Compound & Symmetry & System & Functional & Remark & Result \\
\hline
rhombohedral In$_{5}$N$_{4}$Sb & R3m, rhombohedral & - & MACE-MPA-0 (machine-learned potential) & - & shear modulus (Hill average) 20.81 GPa; Young's modulus (Hill average) 55.12 GPa; elastic constant C11 118.5 GPa; elastic constant C12 59.71 GPa; elastic constant C13 17.36 GPa; elastic constant C33 73.93 GPa \\
tetragonal Fe$_{2}$Co$_{4}$AlZn & P4/nmm, tetragonal & - & SevenNet-l3i5 (machine-learned potential) & - & shear modulus (Hill average) 49.91 GPa; Young's modulus (Hill average) 136.6 GPa; elastic constant C11 284.7 GPa; elastic constant C12 74.43 GPa; elastic constant C13 162.0 GPa; elastic constant C33 191.7 GPa \\
triclinic C$_{22}$H$_{12}$S$_{4}$ & P-1, triclinic & - & rVV10 & doubtful: the cell isn't fully relaxed & shear modulus (Hill average) 5.18 GPa; Young's modulus (Hill average) 14.05 GPa; Poisson's ratio (Hill average) 0.356 \\
skippenite (Bi$_{2}$Se$_{2}$Te) & R-3m, rhombohedral & - & r²SCAN+D3(BJ) & - & shear modulus (Hill average) 20.15 GPa; Young's modulus (Hill average) 50.24 GPa; energy relative to the Pm structure 10.96 meV/atom; Poisson's ratio (Hill average) 0.247 \\
RbK2Cu3Bi2 intermetallic & R-3m, no. 166 & - & PET-MAD-S 1.6 (machine-learned potential) & - & shear modulus (Hill average) 11.14 GPa; Young's modulus (Hill average) 28.31 GPa; elastic constant C11 33.76 GPa; elastic constant C12 13.17 GPa; elastic constant C13 13.87 GPa; elastic constant C33 36.44 GPa \\
tetragonal Ti$_{4}$PtAl$_{5}$ & P4/mmm, tetragonal & - & EAM (force field) & doubtful: it relaxed to a cell whose proportions differ from the given one's by over 8% & shear modulus (Hill average) 27.82 GPa; Young's modulus (Hill average) 75.32 GPa; elastic constant C11 169.5 GPa; elastic constant C12 56.43 GPa; elastic constant C13 69.27 GPa; elastic constant C33 85.59 GPa \\
Nb2Mn4GeSi & P4/mmm & - & PET-OMat-S (machine-learned potential) & - & shear modulus (Hill average) 83.11 GPa; Young's modulus (Hill average) 221.2 GPa; elastic constant C11 312.3 GPa; elastic constant C12 156.8 GPa; elastic constant C13 157.8 GPa; elastic constant C33 406.9 GPa \\
CoZrO3 & R-3 & - & rigid-ion Morse (force field) & - & shear modulus (Hill average) 54.60 GPa; Young's modulus (Hill average) 145.3 GPa; elastic constant C11 274.3 GPa; elastic constant C12 115.8 GPa; elastic constant C13 82.91 GPa; elastic constant C33 200.2 GPa \\
SnZnSe2 & P3m1 & - & PET-MAD-S 1.6+D3(BJ) (machine-learned potential) & - & shear modulus (Hill average) 14.03 GPa; Young's modulus (Hill average) 36.04 GPa; elastic constant C11 78.79 GPa; elastic constant C12 32.17 GPa; elastic constant C13 10.60 GPa; elastic constant C33 28.06 GPa \\
cubic KBa$_{2}$O$_{6}$I & Fm-3m, cubic & - & BEEF-vdW & - & shear modulus (Hill average) 27.59 GPa; Young's modulus (Hill average) 73.04 GPa; elastic constant C11 152.5 GPa; elastic constant C12 27.31 GPa; elastic constant C44 14.77 GPa \\
tetragonal ErPS$_{4}$ & I4$_{1}$/amd, tetragonal & - & MACE-MPA-0 (machine-learned potential) & - & shear modulus (Hill average) 14.72 GPa; Young's modulus (Hill average) 39.70 GPa; elastic constant C11 65.64 GPa; elastic constant C12 14.31 GPa; elastic constant C13 35.24 GPa; elastic constant C33 130.4 GPa \\
Ru3Si2B2 & Cmmm & - & PET-MAD-S 1.6 (machine-learned potential) & - & shear modulus (Hill average) 109.4 GPa; Young's modulus (Hill average) 286.4 GPa; Poisson's ratio (Hill average) 0.308; longitudinal speed of sound in a polycrystal 6.877 km/s; transverse speed of sound in a polycrystal 3.621 km/s; elastic Debye temperature 544.9 K \\
monoclinic ordered Cu$_{2}$SiSe$_{0.5}$S$_{0.5}$Te$_{2}$ & Cm, monoclinic & - & PET-OMAD-S (machine-learned potential) & - & shear modulus (Hill average) 24.87 GPa; Young's modulus (Hill average) 66.10 GPa; Poisson's ratio (Hill average) 0.329; longitudinal speed of sound in a polycrystal 4.177 km/s; transverse speed of sound in a polycrystal 2.110 km/s; elastic Debye temperature 247.4 K \\
orthorhombic ordered In$_{0.5}$Sc$_{0.5}$N & Pmc2$_{1}$, orthorhombic & with the lattice vectors of InGaN$_{2}$ & PET-OMAD-S (machine-learned potential) & - & shear modulus (Hill average) 33.24 GPa; Young's modulus (Hill average) 94.74 GPa; Poisson's ratio (Hill average) 0.425; longitudinal speed of sound in a polycrystal 6.608 km/s; transverse speed of sound in a polycrystal 2.384 km/s; elastic Debye temperature 340.0 K \\
orthorhombic AuNi$_{4}$ & Immm, orthorhombic & - & EAM (force field) & - & shear modulus (Hill average) 49.00 GPa; Young's modulus (Hill average) 132.1 GPa; Poisson's ratio (Hill average) 0.348; longitudinal speed of sound in a polycrystal 4.219 km/s; transverse speed of sound in a polycrystal 2.038 km/s; elastic Debye temperature 296.6 K \\
rhombohedral HfCr$_{3}$C$_{2}$N$_{2}$ & R-3m, rhombohedral & - & DFT (r2SCAN) & not the ground state; doubtful & shear modulus (Hill average) 156.9 GPa; Young's modulus (Hill average) 386.0 GPa; elastic constant C11 464.4 GPa; elastic constant C12 137.6 GPa; elastic constant C13 125.6 GPa; elastic constant C33 442.8 GPa \\
Y2MnCo3 & R-3m & - & PET-OMat-S (machine-learned potential) & - & shear modulus (Hill average) 39.11 GPa; Young's modulus (Hill average) 104.1 GPa; elastic constant C11 155.9 GPa; elastic constant C12 71.23 GPa; elastic constant C13 71.62 GPa; elastic constant C33 184.4 GPa \\
Ti2NbSiGe5 & C2, no. 5 & - & PET-OMAD-S (machine-learned potential) & - & shear modulus (Hill average) 92.28 GPa; Young's modulus (Hill average) 224.1 GPa; Poisson's ratio (Hill average) 0.214; longitudinal speed of sound in a polycrystal 6.030 km/s; transverse speed of sound in a polycrystal 3.637 km/s; elastic Debye temperature 481.9 K \\
NiH3 & Pm-3m & - & MACE-MPA-0 (machine-learned potential) & - & shear modulus (Hill average) 89.26 GPa; Young's modulus (Hill average) 232.3 GPa; elastic constant C11 324.6 GPa; elastic constant C12 130.3 GPa; elastic constant C44 84.35 GPa; Poisson's ratio (Hill average) 0.301 \\
TaV3Cu2 & P-1 & - & PET-OMAD-S (machine-learned potential) & - & shear modulus (Hill average) 51.77 GPa; Young's modulus (Hill average) 140.9 GPa; highest zone-centre vibration of the computed cell 295.1 cm⁻¹; energy relative to the Amm2 order 2.257 meV/atom; Poisson's ratio (Hill average) 0.361; longitudinal speed of sound in a polycrystal 4.974 km/s \\
SnSi3O6 & R3 & on the lattice of SnGe3O6 & r²SCAN+rVV10 & - & shear modulus (Hill average) 25.57 GPa; Young's modulus (Hill average) 61.37 GPa; elastic constant C11 173.0 GPa; elastic constant C12 63.48 GPa; elastic constant C13 -3.48 GPa \\
monoclinic CdSr$_{2}$O$_{3}$ & C2/m, monoclinic & - & MACE-MPA-0 (machine-learned potential) & - & shear modulus (Hill average) 45.00 GPa; Young's modulus (Hill average) 116.2 GPa; highest zone-centre vibration of the computed cell 419.1 cm⁻¹; energy relative to the Immm order 3.507 meV/atom; Poisson's ratio (Hill average) 0.291; longitudinal speed of sound in a polycrystal 5.149 km/s \\
cubic Li$_{4}$HF$_{3}$ & Pm-3m, cubic & - & PET-MAD-S 1.6+D3(BJ) (machine-learned potential) & - & shear modulus (Hill average) 56.56 GPa; Young's modulus (Hill average) 132.7 GPa; elastic constant C11 132.8 GPa; elastic constant C12 35.13 GPa; elastic constant C44 62.40 GPa; Poisson's ratio (Hill average) 0.173 \\
Mn2Ni3Au3 & Pmmm & - & MACE-MPA-0 (machine-learned potential) & - & shear modulus (Hill average) 61.79 GPa; Young's modulus (Hill average) 163.0 GPa; Poisson's ratio (Hill average) 0.319; longitudinal speed of sound in a polycrystal 4.287 km/s; transverse speed of sound in a polycrystal 2.211 km/s; elastic Debye temperature 303.0 K \\
Y6ScGaN8 & P2/m & - & PET-OMAD-S (machine-learned potential) & - & shear modulus (Hill average) 99.69 GPa; Young's modulus (Hill average) 249.5 GPa; Poisson's ratio (Hill average) 0.252; longitudinal speed of sound in a polycrystal 7.119 km/s; transverse speed of sound in a polycrystal 4.101 km/s; elastic Debye temperature 572.1 K \\
InBiO2 & C2/c & - & MACE-MPA-0 (machine-learned potential) & - & shear modulus (Hill average) 35.13 GPa; Young's modulus (Hill average) 94.58 GPa; Poisson's ratio (Hill average) 0.346; longitudinal speed of sound in a polycrystal 4.152 km/s; transverse speed of sound in a polycrystal 2.014 km/s; elastic Debye temperature 261.8 K \\
tetragonal Cr$_{5}$Te$_{4}$ & I4/m, tetragonal & - & MACE-MPA-0 (machine-learned potential) & - & shear modulus (Hill average) 27.89 GPa; Young's modulus (Hill average) 69.74 GPa; elastic constant C11 70.14 GPa; elastic constant C12 29.73 GPa; elastic constant C13 31.06 GPa; elastic constant C33 100.5 GPa \\
Ni2BC & Cc & - & PET-OMat-S (machine-learned potential) & - & shear modulus (Hill average) 45.38 GPa; Young's modulus (Hill average) 122.1 GPa; highest zone-centre vibration of the computed cell 1149 cm⁻¹; energy relative to the Amm2 order 16.03 meV/atom; Poisson's ratio (Hill average) 0.345; longitudinal speed of sound in a polycrystal 5.246 km/s \\
monoclinic Cs$_{4}$SnO$_{4}$ & C2/m, monoclinic & - & MACE-MPA-0 (machine-learned potential) & doubtful: it relaxed to a cell whose proportions differ from the given one's by over 8% & shear modulus (Hill average) 4.04 GPa; Young's modulus (Hill average) 11.19 GPa; Poisson's ratio (Hill average) 0.385; longitudinal speed of sound in a polycrystal 2.175 km/s; transverse speed of sound in a polycrystal 0.940 km/s; elastic Debye temperature 103.1 K \\
orthorhombic BeHg$_{3}$STe$_{3}$ & Amm2, orthorhombic & - & DFT (PBEsol) & - & shear modulus (Hill average) 17.74 GPa; Young's modulus (Hill average) 47.53 GPa; Poisson's ratio (Hill average) 0.340; longitudinal speed of sound in a polycrystal 3.146 km/s; transverse speed of sound in a polycrystal 1.550 km/s; elastic Debye temperature 169.0 K \\
orthorhombic Pt$_{2}$FeNi & Imm2, orthorhombic & - & EAM (force field) & doubtful: it relaxed to a cell whose proportions differ from the given one's by over 8% & shear modulus (Hill average) 53.24 GPa; Young's modulus (Hill average) 148.8 GPa; Poisson's ratio (Hill average) 0.397; longitudinal speed of sound in a polycrystal 4.271 km/s; transverse speed of sound in a polycrystal 1.763 km/s; elastic Debye temperature 257.8 K \\
orthorhombic NbMoCu$_{2}$Al$_{4}$ & C222, orthorhombic & - & MACE-MPA-0 (machine-learned potential) & - & shear modulus (Hill average) 53.85 GPa; Young's modulus (Hill average) 143.9 GPa; highest zone-centre vibration of the computed cell 377.9 cm⁻¹; energy relative to the P-4m2 order -2.574 meV/atom; Poisson's ratio (Hill average) 0.337; longitudinal speed of sound in a polycrystal 6.064 km/s \\